- Y4Au2ZnGa (R-3m): HSE06 density of states within about 0.2 eV of the Fermi energy 0.496 states/eV per atom
- BaGdS2 (R-3m): PBEsol V/N 25 Å^3/atom